Computed values

Hf$_{3}$ZrO$_{8}$ (No. 221)
functional: r2SCAN+rVV10
hole conductivity effective mass (directional harmonic mean): 0.707 mₑ

chalcopyrite lithium indium diselenide
functional: SCAN
hole conductivity effective mass (directional harmonic mean): 0.477 mₑ

B2 rubidium chloride, -0.5% isotropic strain within the (110) plane
functional: GLLB-SC
remark: doubtful
hole conductivity effective mass (directional harmonic mean): 1.715 mₑ

LuScO3 (R3m), on the lattice of InScO3
functional: GGA-PBE
hole conductivity effective mass (directional harmonic mean): 0.883 mₑ

Na3AsSe4 (P-421c)
functional: GGA-PBEsol
hole conductivity effective mass (directional harmonic mean): 0.787 mₑ

Zr$_{2}$CoAuSn$_{2}$ (No. 160)
functional: PW91
hole conductivity effective mass (directional harmonic mean): 0.512 mₑ

HfSiC2 (P63mc), +1.6% biaxial strain in the (0001) plane
functional: GGA-PBEsol
hole conductivity effective mass (directional harmonic mean): 0.524 mₑ
mean biaxial stress (tension positive): 4.076 GPa

KScHf$_{2}$O$_{6}$ (No. 25)
functional: GGA-PBE
remark: doubtful
hole conductivity effective mass (directional harmonic mean): 1.877 mₑ

HfSi$_{5}$Ge$_{6}$ (No. 156)
functional: r²SCAN
remark: doubtful: the gap is so narrow that the bands may be inverted
hole conductivity effective mass (directional harmonic mean): 0.236 mₑ

2H delafossite silver indium oxide, -3% isotropic strain within the (0001) plane
functional: r²SCAN
remark: doubtful
hole conductivity effective mass (directional harmonic mean): 1.134 mₑ

GaAl$_{4}$P$_{5}$ (No. 44), at 0.5 GPa
functional: GGA-PBEsol
hole conductivity effective mass (directional harmonic mean): 0.318 mₑ

ZnSnO2 (P4mm)
functional: GGA-PBEsol
remark: doubtful
hole conductivity effective mass (directional harmonic mean): 1.043 mₑ